C5H12ClNO in P2_1/c, No. 14
functional: r2SCAN+SOC
energy separation of the spin-split valence bands: 0.00 meV
k-linear spin-splitting coefficient of the valence band: 0.00 eV Å
conduction band spin-splitting energy: 0.00 meV
k-linear conduction-band spin-splitting coefficient: 0.00 eV Å

Sc2CH2 in P-3m1, No. 164
functional: r²SCAN
unscreened Drude plasma frequency ħω_p: 2.04 eV
lowest unscreened intraband plasma energy over electric-field directions: 1.92 eV
lowest plasmon energy ħω_pl: 0.64 eV
interband threshold energy Eib: 1.23 eV
energy width of the transparent range above the plasmon: 0.59 eV
opaque-surface solar absorptance α_sol: 66 %

YPt3 in P6_3/mmc, No. 194
functional: r²SCAN
real part of the relative permittivity at 633 nm: 12
Im(ε) at 633 nm: 19

AgIn2F7 in R-3m
functional: r²SCAN
E_hull: 52 meV atom⁻¹
cohesive energy (E_coh): 3.82 eV/atom
theoretical density: 5.88 g/cm^3